Rh2CoAl3 (P4/mmm, #123), neutral vacant Co site, 24-atom cell; r2SCAN meta-GGA; mean outward NN displacement Δr around the defect -0.036 Å; largest atomic shift in the host crystal 0.038 Å
Ta2Nb (P-3m1, #164), (10-10) surface plane, 16.1 Å film; v2-sregTM; freestanding-film absorptance A(589 nm) 24.04 %; freestanding-film absorptance A(193 nm) 22.74 %
CsAgSnCl6 (P312, #149), neutral interstitial Xe atom, 27-atom cell, from the pure elements; r2SCAN meta-GGA; defect formation energy 0.47 eV
InGa6P3NSb3 (Cm, #8); DFT (PBEsol); enthalpy of formation -0.13 eV per atom